DFT results

Sn4In3 (space group I4/mmm), Ga atom occupying an In lattice site (GaIn) (next to 8 In and 4 Sn), substituted fraction x = 1/15 | AM05 (remark: doubtful: it includes the strain energy of another functional's geometry) | substitution energy 0.10 eV
As3PSe6 (space group Cm) | HSE06+D3 | mean distance from P to its 3 nearest neighbours 2.430 Å | mean distance from As to its 3 nearest neighbours 2.473 Å
MoO2Cl2 (space group Cc) | r2SCAN+rVV10 | hole mass (harmonic mean over directions) 2.233 m_e
AuSnSb (space group P3m1), neutral Sn-on-Au antisite, 27-atom cell | DFT (PBEsol) | density of states within about 0.4 eV of the Fermi level 0.504 states/eV per atom